| compound | symmetry | method | volume [A^3/atom] |
|---|---|---|---|
| MgZn₆O₇ (magnesium zinc oxide) | Cm, no. 8 | DFT (PBE) | 12.4 |